TASK predicts that V_O with added H near the a-HfO2/a-Al2O3 interface (5.0 Å into the a-Al2O3 from interface 1) (remark: one site in one model; a metastable level in HSE06; the glass itself may hold the carrier; the passivant doesn't stay bonded at the defect; includes a wider rearrangement of the stack; an unsure charge correction; its depth differs with its charge; the same calculation in HSE06 missed its lab check) has an E(+3/+2) − EV, with EV of amorphous HfO2 of 5.18 eV.